{"compound": "Li2MnF4", "space_group": "R3m, rhombohedral", "method": "PBE", "mass per unit volume [g/cm³]": 3.03, "energy relative to the most stable decomposition products [meV atom⁻¹]": 40, "crystal binding energy relative to isolated atoms [eV atom⁻¹]": 4.33}
{"compound": "erbium ferroborate", "space_group": "R32, rhombohedral", "method": "r2SCAN+U", "mass per unit volume [g/cm³]": 4.78, "energy relative to the most stable decomposition products [meV atom⁻¹]": 23}
{"compound": "TbCuO2", "space_group": "P63/mmc, hexagonal", "method": "r2SCAN", "mass per unit volume [g/cm³]": 6.80, "energy relative to the most stable decomposition products [meV atom⁻¹]": 21}
{"compound": "Cs2BaSrI6", "space_group": "P21/c", "method": "r2SCAN+rVV10", "mass per unit volume [g/cm³]": 4.13, "energy relative to the most stable decomposition products [meV atom⁻¹]": 38, "crystal binding energy relative to isolated atoms [eV atom⁻¹]": 3.36}
{"compound": "ZnCl2", "space_group": "Pbcn", "experiment": "ZnCl2 (phase not stated): density 2.91 g/cm³ (specific gravity), cohesive energy 789.14 kJ/mol, or 2.7263 eV per atom (standard enthalpy of atomisation at 298 K)", "method": "r2SCAN", "mass per unit volume [g/cm³]": 3.73, "energy relative to the most stable decomposition products [meV atom⁻¹]": 94, "crystal binding energy relative to isolated atoms [eV atom⁻¹]": 2.64}
{"compound": "Au3Zn", "space_group": "I4/mmm, tetragonal", "method": "r2SCAN", "mass per unit volume [g/cm³]": 16.38, "energy relative to the most stable decomposition products [meV atom⁻¹]": 15, "crystal binding energy relative to isolated atoms [eV atom⁻¹]": 3.07, "total density of states (TDOS) at EF [per eV per atom]": 0.22}
{"compound": "CeMgF6", "space_group": "Fm-3m", "method": "PBEsol", "mass per unit volume [g/cm³]": 3.24}
{"compound": "Ba2CoSbO6", "space_group": "C2/m, monoclinic", "method": "r2SCAN", "mass per unit volume [g/cm³]": 6.62, "energy relative to the most stable decomposition products [meV atom⁻¹]": -17, "crystal binding energy relative to isolated atoms [eV atom⁻¹]": 5.06}
{"compound": "Rb3CuSnO5", "space_group": "P21/m, monoclinic", "method": "r2SCAN+rVV10", "mass per unit volume [g/cm³]": 4.57, "crystal binding energy relative to isolated atoms [eV atom⁻¹]": 3.97}
{"compound": "TlNbOBr4", "space_group": "P4, tetragonal", "method": "r2SCAN+rVV10", "mass per unit volume [g/cm³]": 5.20, "energy relative to the most stable decomposition products [meV atom⁻¹]": 42, "crystal binding energy relative to isolated atoms [eV atom⁻¹]": 3.93}
{"compound": "YIr2Ga3", "space_group": "Cmmm, orthorhombic", "method": "r2SCAN", "mass per unit volume [g/cm³]": 11.06, "crystal binding energy relative to isolated atoms [eV atom⁻¹]": 5.13, "total density of states (TDOS) at EF [per eV per atom]": 0.40}
{"compound": "RhRuO4", "space_group": "Cmmm", "method": "r2SCAN", "mass per unit volume [g/cm³]": 7.13, "energy relative to the most stable decomposition products [meV atom⁻¹]": -10, "crystal binding energy relative to isolated atoms [eV atom⁻¹]": 4.96, "total density of states (TDOS) at EF [per eV per atom]": 0.21}